Calculated properties

- GaN(0001) (0.75 ML OH + 0.25 ML H2O, occupying all Ga top sites), etch step *Ga + *OH + HF(g) → *Ga-F + H2O(g) (HF turning OH into H2O), 1.05 nm² cell: RPBE//r2SCAN+rVV10 (remark: not checked against measurements; a higher saddle may lie on the way; the polar slab has an unscreened field; the saddle covers only a later part of the step; the surface is metastable, as it has a lower form) energy barrier from the start of the reaction path 0.55 eV, transition-state energy relative to the separated reactants 0.04 eV, overall activation energy with desorption included, taken as the largest climb from any state to a later one 0.55 eV
- gaseous Mg(thd), name: (2,2,6,6-tetramethyl-3,5-heptanedionato)magnesium: binary-encounter-Bethe (BEB) theory on Hartree-Fock orbitals with an ωB97M-V threshold (remark: not checked against measurements) total electron-impact ionization cross section at 8 eV 0.945 Å², total electron-impact ionization cross section at 10 eV 1.83 Å², total electron-impact ionization cross section at 12 eV 2.74 Å², total electron-impact ionization cross section at 15 eV 4.92 Å², total electron-impact ionization cross section at 20 eV 11.1 Å², total electron-impact ionization cross section at 30 eV 20.8 Å²
- isolated system of one neutral titanium atom and one neutral lanthanum atom, lowest electronic state found, spin-unrestricted: scalar-relativistic r2SCAN net number of unpaired spins at a separation of 0.8 Å 1, net number of unpaired spins at a separation of 0.9 Å 1, net number of unpaired spins at a separation of 1 Å 1, net number of unpaired spins at a separation of 1.1 Å 1, net number of unpaired spins at a separation of 1.2 Å 3, net number of unpaired spins at a separation of 1.3 Å 3
- reaction Co(Me-amd)2* + O* → Co(CH3NC(CH3)NCH2)(Me-amd)* + OH* on Co(0001), Me-amd: N,N'-dimethylacetamidinate: r2SCAN+rVV10//rev-vdW-DF2 (remark: the same calculation in rev-vdW-DF2 missed its lab check; its magnetic state may differ from rev-vdW-DF2's) activation barrier with respect to the separately adsorbed reactants 1.00 eV
- dimerized Ge(100)-(2×1) with one terminal Ge-H bond per dimer atom, etch step (*Ge)2(*GeH)GeH + HF(g) + H2O(g) → (*Ge)2(*GeH)GeF + H2(g) + H2O(g) (HF replacing H, with H2O as the proton's relay), 1.28 nm² cell: transition-state theory on HSE06-D3(BJ)//r2SCAN+rVV10 with a ωB97M-V cluster correction (remark: r2SCAN+rVV10 missed its lab check on barriers) log10 of the elementary-step rate constant in s⁻¹ from the adsorbed state at T = 25 °C -16.0, log10 of the elementary-step rate constant in s⁻¹ from the adsorbed state at T = 250 °C -3.9, log10 of the elementary-step rate constant in s⁻¹ from the adsorbed state at T = 600 °C 2.5
- layered hexagonal Al0.75Sc0.25N doped with 2.08 cat% Lu, held flat, stress-free, one quasi-random Al35Sc12LuN48 cell: r2SCAN+rVV10 effective coordination of Al atoms 4.6, average bond length of Al 1.971 Å, effective coordination of Sc atoms 4.9, average bond length of Sc 2.104 Å, effective coordination of Lu atoms 4.8, average bond length of Lu 2.154 Å
- a-InGaZnO4, O atom (bonded to 1 In, 1 Ga and 1 Zn; 3.28 Å from the defect) at an O vacancy holding one H (charge +1; as H on metal; the missing O was bonded to 1 In, 2 Ga and 1 Zn; nearest metals Ga at 1.9 Å, Zn at 2.1 Å, In at 2.3 Å, Ga at 2.5 Å and Ga at 2.9 Å): LAK on r2SCAN geometries (remark: such values missed their lab check; a learned potential made the glass; the sign means little, as η is near 1) ¹⁷O quadrupolar coupling constant C_Q -4.30 MHz
- hydroxylated monoclinic HfO2(-111), with 2.3 terminal OH and 2.3 bridging OH per nm², band of the bend of OH bonded to two Hf (the 2nd highest in wavenumber of 5 such; one mode per cell) at the reacting site after the step O-HfCl3* + H2O → O-HfCl2(OH)* + HCl (earlier: HfCl4 binds at O-H and loses Cl as HCl), 1.3 nm² cell: rev-vdW-DF2 (remark: not checked against measurements; the product may have lower forms) integrated IR absorption intensity per cell, polarised along the surface normal 61 km/mol
- third intermediate in the aqueous cleavage of the Si-N bond of SiH2(NH2)-NHSiH3 (a cluster model of hydrogen-rich nitride or polysilazane) by HF with H3O⁺, 3 further explicit waters, etchant at 1 mol/L, its parts already together, associative path; at this point: adduct: ωB97M-V/SMD//B3LYP-D4 Si-N Wiberg bond order (bond to the leaving group) 0.39, IAO partial charge of the central Si 1.32 e, IAO partial charge of the leaving nitrogen atom -0.94 e
- RuO2 (P42/mnm), H trapped at a vacancy of Ru, H next to 1 O, including the vacancy's formation, H taken from H2 gas, removed Ru referred to the pure element: PBEsol on rescaled r2SCAN geometries (remark: not checked against measurements; run without spin, though r2SCAN would give the crystal moments) dissolution energy neglecting zero-point vibrations 1.63 eV
- 8-formula-unit anatase TiO2 cell containing 2 substitutional La_Ti and 2 interstitial Li_i, lowest arrangement found, stress-free, space group P-1: DD-PBE0 on r2SCAN+rVV10 geometries (remark: not checked against measurements; the anatase cell is partly reconstructed) computed band gap Eg 3.66 eV
- dissociative electron attachment to gas-phase GeF2(OH) yielding F⁻ and GeF(OH): PBE0-D3(BJ)//ωB97X-D3(BJ) (remark: not checked against measurements) thermochemical reaction threshold ΔE(0 K) -0.28 eV
- aqueous-phase [Cu(NO3)2(H2O)4], octahedral, doublet, ligand bound by 2 O; ligand, in any protonation state: nitrate: B3LYP-D4/C-PCM with no outer waters maximum harmonic vibrational wavenumber 3838 cm⁻¹
- the gas-phase dissociation Ga(NEt2) → Ga + NEt2: B2GP-PLYP-D3(BJ)//ωB97X-D3(BJ) (remark: not checked against measurements) BDE at 0 K 3.19 eV
- hydroxylated α-Al2O3(0001), with 15.3 bridging OH per nm², C atom (in C6H6N; bonded to H and 2 C; one of 5 alike) of the adsorbed product of the step OH* + aniline → NHPh* + H2O, coverage 0.73 per nm²: PBEsol ΔSCF on r2SCAN+rVV10 geometries (remark: not checked against measurements; the product may have lower forms) core-level C 1s binding-energy shift (relative to C bonded to H and 2 C in gaseous aniline, 1.39 and 1.40 Å from its heavy neighbours) -1.56 eV
- gas-phase reaction TaCl4(hfac) → TaCl4 + hfac, hfac: hexafluoroacetylacetonato: a collision-limit estimate on CCSD(T)//PBE0-D3(BJ) (remark: not checked against measurements) upper limit of log10 k∞ (k∞ in s⁻¹) at 200 °C -23.3, upper limit of log10 k∞ (k∞ in s⁻¹) at 300 °C -15.5, upper limit of log10 k∞ (k∞ in s⁻¹) at 400 °C -10.0